{"formula": "In-Ga-Zn oxide (amorphous, 1:3:6 metal atomic ratio)", "case": "O atom (bonded to 1 Ga and 3 Zn; 3.36 Å from the defect) at an O vacancy with one H 4.0 Å away (charge -1; as H on metal; the missing O was bonded to 2 Ga and 2 Zn; the metals nearest to the vacant site are Ga at 1.3 Å, Zn at 1.8 Å, Zn at 2.0 Å, Zn at 3.1 Å and Ga at 3.6 Å)", "xc": "r2SCAN meta-GGA", "remark": "not checked against measurements; a learned potential made the glass; metals trap two of the electrons, and in HSE06 such forms are almost never as stable as charge +1; includes a lasting rearrangement of the glass; without the cell's charged background, about 0.2 eV higher per unit of positive charge; with the core hole its sign may differ", "initial-state O 1s binding-energy shift (relative to its element's mean in the defect-free film) [eV]": -0.11, "initial-state O 1s binding-energy shift (relative to the same atom without the defect) [eV]": -0.14}
{"formula": "In-Ga-Zn oxide (amorphous, 10:1:1 metal atomic ratio)", "case": "O atom (bonded to 3 In and 1 Zn; 2.80 Å from the defect) at interstitial H (charge -1; as H on metal; nearest metals Ga at 1.6 Å, In at 2.9 Å, In at 3.1 Å, Zn at 3.2 Å and In at 3.3 Å)", "xc": "r2SCAN meta-GGA", "remark": "not checked against measurements; a learned potential made the glass; the structure isn't a minimum in HSE06; usually not the lowest form at this charge; without the cell's charged background, about 0.2 eV higher per unit of positive charge; with the core hole its sign may differ", "initial-state O 1s binding-energy shift (relative to its element's mean in the defect-free film) [eV]": 0.30, "initial-state O 1s binding-energy shift (relative to the same atom without the defect) [eV]": 0.03}
{"formula": "In-Ga-Zn oxide (amorphous, 1:4:1 metal atomic ratio)", "case": "O atom (bonded to 3 Ga; 3.95 Å from the defect) at an O vacancy (charge +2; the missing O was bonded to 1 Ga and 2 Zn; nearest metals Ga at 2.2 Å, Zn at 2.4 Å, Zn at 2.6 Å, Ga at 3.2 Å and Ga at 3.5 Å)", "xc": "r2SCAN meta-GGA", "remark": "not checked against measurements; a learned potential made the glass; includes a lasting rearrangement of the glass; without the cell's charged background, about 0.2 eV higher per unit of positive charge; with the core hole its sign may differ", "initial-state O 1s binding-energy shift (relative to its element's mean in the defect-free film) [eV]": 0.74, "initial-state O 1s binding-energy shift (relative to the same atom without the defect) [eV]": -0.01}
{"formula": "a-GaZnO (Ga:Zn = 5:1)", "case": "O atom (bonded to 3 Ga; 2.53 Å from the defect) at interstitial H (charge -1; as a hydroxyl; nearest metals Ga at 2.3 Å, Ga at 2.4 Å, Ga at 2.6 Å, Ga at 2.7 Å and Zn at 3.1 Å)", "xc": "r2SCAN meta-GGA", "remark": "not checked against measurements; a learned potential made the glass; metals trap two of the electrons; without the cell's charged background, about 0.2 eV higher per unit of positive charge; with the core hole its sign may differ", "initial-state O 1s binding-energy shift (relative to its element's mean in the defect-free film) [eV]": -0.26, "initial-state O 1s binding-energy shift (relative to the same atom without the defect) [eV]": -0.56}
{"formula": "a-In₂O₃", "case": "O atom (bonded to 3 In; 3.70 Å from the defect) at an O vacancy holding one H (charge +1; as H on metal; the missing O was bonded to 4 In; nearest metals In at 2.3 Å, In at 2.4 Å, In at 2.5 Å, In at 2.6 Å and In at 3.5 Å)", "xc": "r2SCAN meta-GGA", "remark": "not checked against measurements; a learned potential made the glass; without the cell's charged background, about 0.2 eV higher per unit of positive charge; with the core hole its sign may differ", "initial-state O 1s binding-energy shift (relative to its element's mean in the defect-free film) [eV]": 0.05, "initial-state O 1s binding-energy shift (relative to the same atom without the defect) [eV]": 0.06}
{"formula": "amorphous In-Zn oxide (In:Zn = 2:1)", "case": "O atom (neighbours Zn at 2.01 Å (which has 4 O), In at 2.11 Å (5 O), In at 2.11 Å (6 O); 2.48 Å from the defect) at an O vacancy with one H 3.8 Å away (charge -1; as H on metal; the missing O was bonded to 3 In and 1 Zn; the metals nearest to the vacant site are Zn at 1.8 Å, In at 1.8 Å, In at 2.2 Å, Zn at 2.9 Å and In at 3.2 Å)", "xc": "r2SCAN meta-GGA", "remark": "not checked against measurements; a learned potential made the glass; it may ionize in a larger cell; metals trap two of the electrons, and in HSE06 such forms are almost never as stable as charge +1; without the cell's charged background, about 0.2 eV higher per unit of positive charge; with the core hole its sign may differ", "initial-state O 1s binding-energy shift (relative to its element's mean in the defect-free film) [eV]": -0.70, "initial-state O 1s binding-energy shift (relative to the same atom without the defect) [eV]": -0.73}
{"formula": "InGaZnO₄ quenched into the amorphous state at 270 K ps⁻¹", "case": "O atom (neighbours Zn at 2.03 Å (which has 5 O), In at 2.05 Å (6 O), In at 2.14 Å (4 O); 3.57 Å from the defect) at an O vacancy with one H 3.0 Å away (charge -1; as H on metal; the missing O was bonded to 1 In, 1 Ga and 1 Zn; the metals nearest to the vacant site are Zn at 1.6 Å, In at 2.0 Å, Ga at 2.5 Å, Zn at 3.1 Å and Zn at 3.5 Å)", "xc": "r2SCAN meta-GGA", "remark": "not checked against measurements; a learned potential made the glass; it may ionize in a larger cell; metals trap two of the electrons, and in HSE06 such forms are almost never as stable as charge +1; includes a lasting rearrangement of the glass; without the cell's charged background, about 0.2 eV higher per unit of positive charge; with the core hole its sign may differ", "initial-state O 1s binding-energy shift (relative to its element's mean in the defect-free film) [eV]": -1.11, "initial-state O 1s binding-energy shift (relative to the same atom without the defect) [eV]": -0.73}
{"formula": "a-GaZnO (Ga:Zn = 1:2)", "case": "O atom (bonded to 2 Ga and 2 Zn; to 1 Ga and 2 Zn without the defect; 2.64 Å from the defect) at an O vacancy with one H 2.8 Å away (charge -1; as H on metal; the missing O was bonded to 3 Ga; the metals nearest to the vacant site are Ga at 1.5 Å, Ga at 1.6 Å, Ga at 2.5 Å, Zn at 3.3 Å and Zn at 3.7 Å)", "xc": "r2SCAN meta-GGA", "remark": "not checked against measurements; a learned potential made the glass; metals trap two of the electrons, and in HSE06 such forms are almost never as stable as charge +1; without the cell's charged background, about 0.2 eV higher per unit of positive charge; with the core hole its sign may differ", "initial-state O 1s binding-energy shift (relative to its element's mean in the defect-free film) [eV]": 0.01, "initial-state O 1s binding-energy shift (relative to the same atom without the defect) [eV]": -0.09}
{"formula": "In-Ga-Zn oxide (amorphous, 4:1:1 metal atomic ratio)", "case": "O atom (bonded to 1 In and 2 Zn; 3.34 Å from the defect) at an O vacancy (charge +2; the missing O was bonded to 2 In and 1 Ga; nearest metals In at 2.3 Å, Ga at 2.6 Å, In at 2.8 Å, Zn at 3.0 Å and In at 3.8 Å)", "xc": "r2SCAN meta-GGA", "remark": "not checked against measurements; a learned potential made the glass; without the cell's charged background, about 0.2 eV higher per unit of positive charge; with the core hole its sign may differ", "initial-state O 1s binding-energy shift (relative to its element's mean in the defect-free film) [eV]": -0.72, "initial-state O 1s binding-energy shift (relative to the same atom without the defect) [eV]": 0.08}
{"formula": "amorphous In-Zn oxide (In:Zn = 1:1)", "case": "O atom (bonded to 2 In and 1 Zn; to 3 In and 1 Zn without the defect; 3.04 Å from the defect) at an O vacancy holding one H (charge -1; as H on metal; the missing O was bonded to 3 In; nearest metals In at 2.1 Å, In at 2.2 Å, In at 2.3 Å, Zn at 3.1 Å and Zn at 3.2 Å)", "xc": "r2SCAN meta-GGA", "remark": "not checked against measurements; a learned potential made the glass; it may ionize in a larger cell; metals trap two of the electrons, and in HSE06 such forms are almost never as stable as charge +1; without the cell's charged background, about 0.2 eV higher per unit of positive charge; with the core hole its sign may differ", "initial-state O 1s binding-energy shift (relative to its element's mean in the defect-free film) [eV]": -0.01, "initial-state O 1s binding-energy shift (relative to the same atom without the defect) [eV]": -0.08}
{"formula": "a-InZnO (In:Zn = 1:2)", "case": "O atom (bonded to 1 In and 3 Zn; 3.18 Å from the defect) at an O vacancy (charge +2; the missing O was bonded to 2 In and 1 Zn; nearest metals In at 2.1 Å, Zn at 2.2 Å, In at 2.3 Å, Zn at 2.6 Å and Zn at 3.2 Å)", "xc": "r2SCAN meta-GGA", "remark": "not checked against measurements; a learned potential made the glass; without the cell's charged background, about 0.2 eV higher per unit of positive charge; with the core hole its sign may differ", "initial-state O 1s binding-energy shift (relative to its element's mean in the defect-free film) [eV]": 0.41, "initial-state O 1s binding-energy shift (relative to the same atom without the defect) [eV]": 0.15}
{"formula": "In-Ga-Zn oxide (amorphous, 3:2:1 metal atomic ratio)", "case": "O atom (bonded to 2 In and 1 Zn; 2.46 Å from the defect) at interstitial H (charge -1; as H on metal; nearest metals In at 1.8 Å, In at 1.9 Å, In at 2.7 Å, In at 3.0 Å and Zn at 3.2 Å)", "xc": "r2SCAN meta-GGA", "remark": "not checked against measurements; a learned potential made the glass; usually not the lowest form at this charge; without the cell's charged background, about 0.2 eV higher per unit of positive charge; with the core hole its sign may differ", "initial-state O 1s binding-energy shift (relative to its element's mean in the defect-free film) [eV]": -0.68, "initial-state O 1s binding-energy shift (relative to the same atom without the defect) [eV]": -0.43}